1. Ga<sub>2</sub>AlP<sub>3</sub>, (010)-oriented film, approximately 12 Å thick, {110} in cubic notation: PBE CBM depth below vacuum 4.3 eV
2. ordered Ga<sub>0.375</sub>Al<sub>0.625</sub>As<sub>0.5</sub>Sb<sub>0.5</sub> (P3m1, No. 156): PBE0 calculated largest energy gap near the Fermi level 0.959 eV, calculated energy of the lowest unoccupied state relative to the highest occupied state 0.959 eV
3. YSc<sub>2</sub>N<sub>3</sub> (Immm, No. 71): SevenNet-0 (machine-learned potential) average volume per atom 13 Å³/atom
4. TiPdGe (P31m, No. 157), neutral Ti-site vacancy, cell size N<sub>atoms</sub> = 27: PBEsol N(E) within ~0.4 eV of E<sub>F</sub> 0.659 states/eV per atom